Calculated properties

According to r2SCAN on r2SCAN+rVV10 geometries, a Cl atom (in Cl3Ti; bonded to Ti, and to W of the surface) of the adsorbed product of the step TiCl4 → TiCl3* + Cl* on W(110)-(2×1)-O (θ = 1/2, 3-fold hollow sites) (adsorbed at an areal density of 0.88/nm²) (remark: the product may have lower forms) has a Bader charge on Cl in the ground state of -0.58 e, a q_Bader(Cl) with the core hole (hole charge included) of -0.03 e and a change in adsorbate Bader electron population from the ground state to the core-hole state (overestimates electron transfer) of 0.60.
According to r2SCAN+rVV10, the reaction Si-O + HBr → Si-Br + H-O of one molecule with one Si-O bond in amorphous SiOCN with 11% H (modelled as Si40O40N18C10H14) (at one 1.63 Å bond picked for a low transition state, with the attacked Si bonded to 4 O, and the leaving O to 2 Si at an angle of 156° to the bond) (remark: the glass is a bond-switching model) has a zero-point vibrational energy correction for the pre-reactive complex with respect to the separated molecule and glass of 0.04 eV, a zero-point energy correction to the transition-state energy relative to the free gas and the empty glass of 0.10 eV and a ZPE(products) − ZPE(free reactant molecule) − ZPE(empty glass) of 0.15 eV.
At the rev-vdW-DF2 level, the bond-breaking step CH3CH(CH3)OH* → CH3CH(CH3)O* + hydrogen adatom on rhodium (111) with a preadsorbed CH2CHCH2 density of 3.0 nm⁻² (supercell area of 1.01 nm²) (remark: this method missed its lab check on clean surfaces' barriers; it binds differently on the clean surface) shows a change in transition-state energy from the clean surface, with both energies relative to the gas of 0.07 eV.
According to r2SCAN molecular dynamics, a recoiling W atom in WSe2 (2H polytype, bonded to 6 Se, 150-atom cell at 0 K, at r2SCAN+rVV10's lattice, kicked about 3° off [0001], 48° from pointing at a bonded neighbour, on a line that passes 0.2 Å from the Se atom 4.9 Å ahead) (remark: not checked against measurements) has a displacement threshold T_d for residual damage of any type of 16.4 eV and a displacement threshold energy E_d for creating a Frenkel pair of any atom of 16.4 eV.
At the HSE06 level, a Sr–Nb defect pair (Sr(Hf)–Nb(Hf)) in monoclinic HfO2 (P2_1/c) (charge -2, spin 1/2, about C1 symmetry, nucleus: Hf with 7 O at 2.07 to 2.26 Å, 3.43 Å from the atom with the most spin) (remark: hardly checked against measurements for such a metal; the isotropic part lacks core polarization) shows a Hf-177 isotropic HFCC of 5.45 MHz and a ¹⁷⁷Hf anisotropic hyperfine parameter b (A∥ = a + 2b) of 0.17 MHz.
At the r2SCAN+rVV10//rev-vdW-DF2 level, ScCl3_ad on the Al3Sc(111) facet terminated by both Al and Sc and already bearing CH3 at a surface density of 8.6 nm⁻² (supercell area of 1.16 nm²) (remark: the same calculation in rev-vdW-DF2 missed its lab check on clean surfaces; the layer rearranges into a higher form than its reference, and a lower one may exist; it binds differently on the clean surface) shows an adsorption energy relative to that on the clean surface (positive = destabilized) of 1.69 eV.
At the RPBE//r2SCAN+rVV10 level, the ligand transfer F* + Zn(C2H5)2 → C2H5* + ZnF(C2H5), which hands C2H5 to a top Al atom (originally bonded to 5 F) on amorphous AlF3 (1.39 nm² cell) (remark: r2SCAN+rVV10 missed its lab check on barriers; a lower path may exist; a more strongly bound state lies off this path; one site of one small amorphous model; the barrier may be largely the molecule's release from another site; the saddle may be that of another motion) shows an E_a,overall (largest rise from any state to a later one, incl. desorption) of 0.88 eV.
At the r2SCAN level, an H atom (neighbours Zn at 1.61 Å (which has 3 O), Ga at 1.84 Å (4 O); nearest O at 2.44 and 2.51 Å) at an O vacancy holding one H (charge -1; as H on metal; the missing O was bonded to 1 Ga and 3 Zn; nearest metals Ga at 1.6 Å, Zn at 1.8 Å, Zn at 2.1 Å, Zn at 2.7 Å and Ga at 3.2 Å) in amorphous Ga-Zn oxide (Ga:Zn = 1:5) (remark: such values missed their lab check, which had only other elements; a learned potential made the glass; metals trap two of the electrons, and in HSE06 such forms are almost never as stable as charge +1) shows a ²H quadrupole coupling C_Q (eQV_zz/h) of 0.047 MHz and a quadrupole asymmetry parameter η of 0.80.
According to HSE06 on r2SCAN geometries, an O atom (bonded to 2 In and 1 Zn at 1.90 to 2.08 Å) in amorphous indium-zinc oxide (2:1 In:Zn) (defect-free, melt-quenched sample 7) (remark: such values missed their lab check; a learned potential made the glass) has a ¹⁷O C_Q of 5.57 MHz.
At the HSE06 level, a Sc–Mn defect pair (Sc(Ga)–Mn(Ga)) in alpha-GaN (charge -1, spin 5/2, about Cs symmetry, nucleus: Sc with 4 N at 2.02 to 2.07 Å, part of the defect, 3.2 Å from the atom with the most spin) (remark: transition-metal guests' couplings missed their lab check) shows a ⁴⁵Sc isotropic hfc constant of 0.18 MHz and a ⁴⁵Sc dipolar hyperfine coupling constant T (A_∥ = a_iso + 2T) of 0.47 MHz.
According to r2SCAN, Mg hopping between interstitial positions in MoC (molybdenum carbide) (P-6m2) has a Bader charge on Mg at the saddle point of 1.49 e, a m_Mg at the TS of 0 μB, a relaxation volume at the saddle point of 15.1 Å³, a minimum Mg-C distance at the transition state of 2.01 Å and a minimum Mg-Mo distance at the transition state of 2.25 Å.
According to r2SCAN, an In atom (bonded to 6 O; 2.68 Å from the defect) at interstitial H (charge +1; as a hydroxyl; nearest metals In at 2.4 Å, In at 2.6 Å, In at 2.7 Å, In at 2.9 Å and In at 3.0 Å) in amorphous In2O3 (remark: such values missed their lab check, which had only other elements; a learned potential made the glass) has a quadrupole coupling constant C_Q of ¹¹⁵In of 185 MHz and a quadrupole asymmetry parameter η of 0.49.
According to RPBE on r2SCAN+rVV10 geometries, a ferroelectric o-phase (Pca21) ZrO2 (001) layer between two grounded Pd (111) contacts (MFM stack with abrupt interfaces, single-domain FE of 8 cation layers, FCC palladium strained to the FE lattice, P counted from nonpolar cubic fluorite) (remark: the same calculation in HSE06 missed its lab check; the electrode is strained by up to 5.9%) has an electron Schottky barrier height with polarization pointing away from the interface of 1.92 eV, an electron barrier height for polarization directed toward the interface of 2.56 eV, a Φ_p (P pointing away from the interface) of 2.01 eV and an E_F − E_V at the interface that the polarisation points towards of 1.37 eV.
At the HISS + transition-state theory with r2SCAN prefactors level, an O vacancy in amorphous In-Ga oxide (In:Ga = 1:1) (180-atom sample no. 1) (remark: a learned potential made the glass; not checked against measurements) shows a log10 of the diffusion pre-exponential factor D_0 in cm²/s, charge state +2, 100 to 400 °C of -2.6.
At the r2SCAN with HSE06 band edges level, Li on Zr's site in HfZrO4 (Cmmm) (with the pure elements as reservoirs) (remark: not checked against measurements) shows a defect formation enthalpy with the Fermi energy at midgap of 6.76 eV and a favoured charge state with the Fermi energy at the middle of the band gap of -3 e.
At the PBE0-D3(BJ)//ωB97X-D3(BJ) level, the gas-phase protolysis TaI5 + (CH3)2NNH2 → Ta(CH3N(CH3)NH)I4 + HI (remark: the same calculation in ωB97M-V missed its lab check on transition metals' reaction enthalpies) shows a ΔH of reaction at 298 K of -36.7 kJ/mol.
According to PBEsol, the (11-26)[1-100] symmetric tilt grain boundary in hcp Hf (remark: the same calculation in r2SCAN missed its lab check; a lower structure may exist) has a grain boundary formation energy of 0.810 J/m2.
According to HSE06 on r2SCAN geometries, a Ga atom (bonded to 4 O; 3.58 Å from the defect) at an O vacancy (charge 0; the missing O was bonded to 2 Ga and 1 Zn; nearest metals Ga at 1.5 Å, Ga at 1.6 Å, Zn at 2.3 Å, Zn at 3.3 Å and Ga at 3.6 Å) in amorphous gallium-zinc oxide (1:1 Ga:Zn) (remark: such values missed their lab check; a learned potential made the glass) has a NQCC C_Q for Ga-71 of 11.5 MHz.
At the rev-vdW-DF2//r2SCAN+rVV10 level, the reaction Zr(CF3COO)4* → Zr(CF3COO)4(g) at the added Zr atom (originally bonded to 6 F) on β-phase ZrF4(100) with a single added ZrF4 unit (1.54 nm² supercell) (remark: not checked against measurements; a state may be metastable) shows an energy required for desorption of the etch product of 2.76 eV.
According to G0W0@ωB97X-D3(BJ)//ωB97X-D3(BJ), gaseous IrCl3(OH) (name: trichloro(hydroxo)iridium) (remark: not checked against measurements) has an E_B of occupied level 13 (numbered from the HOMO, degenerate levels grouped) of 13.0 eV, an E_B of occupied level 14 (numbered from the HOMO, degenerate levels grouped) of 13.2 eV, an E_B of occupied level 15 (numbered from the HOMO, degenerate levels grouped) of 13.2 eV, an E_B of occupied level 16 (numbered from the HOMO, degenerate levels grouped) of 13.4 eV, an E_B of occupied level 17 (numbered from the HOMO, degenerate levels grouped) of 13.8 eV and an E_B of occupied level 18 (numbered from the HOMO, degenerate levels grouped) of 14.5 eV.
According to r2SCAN+rVV10, one CO2 molecule in GeS2 with an amorphous structure (static geometry at the minimum-energy site of one simulation cell, centre 3.14 Å from the closest atom of the guest-free glass, closest contact O···S = 3.13 Å) (remark: a learned potential made the glass) has a highest harmonic vibrational wavenumber of the guest in the rigid glass of 2400 cm-1, an ω_harm of the guest (2nd highest mode, fixed host) of 1350 cm-1, a 3rd highest harmonic eigenfrequency of the guest with the glass immobilised of 630 cm-1, a 4th highest harmonic frequency of the guest (host atoms fixed) of 630 cm-1, a 5th highest harmonic frequency of the guest (host atoms fixed) of 110 cm-1 and a 6th highest harmonic frequency of the guest (host atoms fixed) of 70 cm-1.
At the r2SCAN level, an O atom (bonded to 3 In; 2.76 Å from the defect) at interstitial H (charge +1; as a hydroxyl; nearest metals In at 2.4 Å, In at 2.4 Å, In at 2.8 Å, In at 2.9 Å and In at 2.9 Å) in amorphous In-Ga oxide (In:Ga = 3:1) (remark: such values missed their lab check; a learned potential made the glass) shows a ¹⁷O C_Q of 3.26 MHz and a quadrupole asymmetry parameter η of 0.61.
At the r2SCAN level, a Zn atom (bonded to 4 O; 3.82 Å from the defect) (the lower in shift of 2 such) at interstitial H (charge +1; as a hydroxyl; nearest metals Ga at 2.4 Å, In at 2.5 Å, Zn at 2.6 Å, Zn at 2.7 Å and In at 3.2 Å) in amorphous In-Ga-Zn oxide (In:Ga:Zn = 2:1:3) (remark: not checked against measurements; a learned potential made the glass; includes a lasting rearrangement of the glass; without the cell's charged background, about 0.2 eV higher per unit of positive charge; with the core hole its sign may differ) shows a Zn 1s binding energy shift in the initial-state approximation, relative to the Zn mean in the pristine film of -0.26 eV and a change in the atom's initial-state Zn 1s binding energy on introducing the defect of 0.00 eV.
At the HSE06 level, a H–Ti defect pair (H(i)–Ti(Al)) in 2H-AlN (charge +1, spin 1/2, about Cs symmetry, nucleus: Ti with 4 N at 1.94 to 2.14 Å, part of the defect and with the most spin) (remark: transition-metal guests' couplings missed their lab check; this charge is never the stable one; the orbital term is left out, and may be large) shows a dipolar hyperfine constant T for ⁴⁷Ti (A∥ = a_iso + 2T) of 15.6 MHz.